DFT results

formula & space group & theory & photon energy at which the absorption coefficient reaches 10 μm⁻¹ [eV] & R at 589 nm [%] & real part of the complex refractive index at 589 nm & extinction coefficient k at 589 nm & real part of the complex refractive index at 193 nm & extinction coefficient k at 193 nm & experiment \\
\hline
CSi & P3m1 & r2SCAN & 5.092 & 20.35 & 2.644 & 0.000 & 3.896 & 1.176 & CSi (moissanite, P63mc): refractive index = 2.69 (single crystal) \\
Pb2ScBiSn2O9 & Cmmm & r2SCAN & 3.227 & 20.86 & 2.682 & 0.000 & 2.175 & 1.647 & - \\